DFT (PBEsol) predicts that Ba4Si5Ge3 in R3 has a formation energy referenced to the P4332 phases of BaSi2 and BaGe2 of 10.09 meV per atom.